Au2S (Pn-3m) (6 GPa) was studied in PBEsol, where its lowest optical phonon at the zone centre (negative if imaginary) equals -34.64 cm⁻¹.
Ba2InNbO6 (P4/mmm) ((001) in-plane biaxial strain of +2%) was studied in PBEsol, where its lowest optical phonon at the zone centre (negative if imaginary) equals -274.0 cm⁻¹.
CaZnHf2O6 (P4/mmm) was studied in MACE-MPA-0 (machine-learned potential), where its lowest optical phonon at the zone centre (negative if imaginary) equals -170.7 cm⁻¹.
Within PBE, NaCuTe (P4/nmm) is found to have a lowest optical phonon at the zone centre (negative if imaginary) of -32.27 cm⁻¹.
Within SevenNet-0+D3(BJ) (machine-learned potential), HfZrGe2O8 (C222) is found to have a lowest optical phonon at the zone centre (negative if imaginary) of 50.62 cm⁻¹.
Within PBE+D3(BJ), HfSSe (P3m1) (+3% biaxial strain in the (0001) plane, other dimensions held) is found to have a lowest optical phonon at the zone centre (negative if imaginary) of 107.4 cm⁻¹.
Within PBEsol, KNCO (R3m) is found to have a lowest optical phonon at the zone centre (negative if imaginary) of 116.0 cm⁻¹, a mean electronic relative permittivity of 2.078, a long-wavelength refractive index (mean over directions) of 1.442 and a birefringence (extraordinary less ordinary index) of 0.232.
h-BN (P6_3/mmc) (+2% strain applied along the [11-20] axis) was studied in rev-vdW-DF2, where its lowest optical phonon at the zone centre (negative if imaginary) equals 35.36 cm⁻¹.